Calculated properties

## La₂AuAl (P4/mmm, tetragonal)
DFT (r2SCAN) results
bulk resistivity times mean free path along the axis where the product is largest: 15.8 ×10⁻¹⁶ Ω m²

## Mo₅B₂P (I4/mcm, tetragonal)
DFT (r2SCAN) results
bulk resistivity times mean free path along the axis where the product is largest: 9.84 ×10⁻¹⁶ Ω m²

## La₇Ru₂Sn₂ (Imm2, orthorhombic)
DFT (r2SCAN) results
bulk resistivity times mean free path along the axis where the product is largest: 58.2 ×10⁻¹⁶ Ω m²
current spin polarisation P: 12 %

## ScZrP (Pnma)
DFT (r2SCAN) results
bulk resistivity times mean free path along the axis where the product is largest: 31.0 ×10⁻¹⁶ Ω m²
current spin polarisation P: 11 %